α-cristobalite SiO2(101) with 4.9 single silanols per nm², band of the O-H stretch of weakly hydrogen-bonded OH bonded to Si (the highest in wavenumber of 3 such; one mode per cell) at the reacting site after the step O-H* + HfCp2Cl2 → O-Hf(C5H5)2Cl* + HCl, 1.6 nm² cell / rev-vdW-DF2 (remark: such values missed their lab check in r2SCAN+rVV10; the product may have lower forms) / harmonic vibrational frequency: 3661 cm⁻¹